## 2H-WSe2, bismuth substitutional on tungsten (Bi_W), 1 in every 8 substituted
PBE+D3(BJ) results
lattice constant a: 3.379 Å
lattice constant c: 12.64 Å
mean distance from the doped site to its 6 nearest neighbours: 2.754 Å
change in volume per atom: 5.109 %

## NbTa2TiC4 [R3m], neutral vacancy on the tantalum sublattice (V_Ta) (site 2 of 2), calculated in a cell of 32 atoms
DFT-r2SCAN results
density of states within about 0.4 eV of the Fermi level: 0.253 states/eV per atom

## Hg2Cd4SeSTe4 [C2]
Stillinger-Weber (force field) results
shear modulus (Hill average): 20.59 GPa
Young's modulus (Hill average): 53.88 GPa
highest zone-centre vibration of the computed cell: 327.6 cm⁻¹
energy of mixing from Cd2HgSTe2 and Cd2HgSeTe2 in the Imm2 structure: -0.527 meV/atom
Poisson's ratio (Hill average): 0.308
longitudinal speed of sound in a polycrystal: 3.378 km/s

## PtSn2SSe5 [Cm], 2D form, 1 monolayer
PBE+D3(BJ) results
cleavage energy: 0.37 J/m2

## WSeTe, 2D form
DFT-PBE results
electron affinity: 3.30 eV

## IrCo3Si4 [R3], neutral Co vacancy, 32-atom cell, from the pure elements
PET-OMat-S (machine-learned potential) results
formation energy: 1.20 eV

## ZnMgPI(11-20) slab [P3m1], d_slab = 8.5 Å
DFT-HSE06 results
electron affinity: 3.56 eV

## Si4CGe3 [Amm2], neutral vacancy on the silicon sublattice (V_Si) (next to 1 C), 32 atoms per supercell, pure elements as reference
DFT-r2SCAN results
remark: doubtful: it includes the strain energy of another functional's geometry
formation energy: 1.55 eV

## ScAlN2 [Pna21], neutral Al vacancy, 32-atom cell
DFT (LDA) results
net spin moment of the cell: 3 μB
largest spin moment on one atom: 0.671 μB

## B2 ZnTi(110) slab, d_slab = 8.8 Å
DFT (LDA) results
calculated band gap: 0.00 eV

## WNbSTe3 [P3m1], arsenic substitutional on tellurium (As_Te) (site 3 of 3), 1 in every 12 substituted
rev-vdW-DF2 results
substitution energy: 0.51 eV

## Pd(001) slab, d_slab = 9.7 Å
WC results
work function: 5.07 eV
measured: Pd (Fm-3m): work function 5.12 eV (given as minus the chemical potential of the bulk metal)